Computed values

* CH3C(O)CHC(CH2)O/Rh(111): rev-vdW-DF2 shortest bond from adsorbate C to surface Rh 2.13 Å, shortest bond from adsorbate O to surface Rh 2.05 Å, longest C-C bond length within the adsorbate 1.50 Å, longest C-O bond length within the adsorbate 1.32 Å